First-principles data

crystal; space group; method; calculated band gap [eV]
Ti2RuNi2Al5; P4/mmm; hybrid DFT (HSE06); 0.00